Ir6RhSc [Fm-3m, #225]
functional: r²SCAN
Sc-site Vzz: 0.00 ×10²¹ V/m²
Rh-site Vzz: 0.00 ×10²¹ V/m²